Calculated properties

Ti on the Ni site at the (011) twin boundary in MnP-type NiSi, solute coverage of 1.51 nm⁻² / RPBE (remark: not checked against measurements) / segregation energy at the most favorable site relative to the corresponding bulk NiSi site, negative if segregating -0.30 eV